| crystal | case | method | remark | smallest P-Cu spacing around the P solute [Å] | smallest P-Al spacing around the P solute [Å] | Voronoi cell volume of the P solute [Å^3] |
|---|---|---|---|---|---|---|
| P replacing Cu at the metastable variant of the coincidence interface between θ-CuAl2(001) with Al termination and WC-type TaN(0001) with N termination | most stable site, solute coverage 1 atom per 1.08 nm², 3:15 coincidence cell, 15° rotation, TaN strained 0.1% and -3.7% | DFT-r2SCAN | an idealized interface, with no sites tried inside the TaN; the clean interface may be only metastable; a lower structure may exist | 2.30 | 2.49 | 15.3 |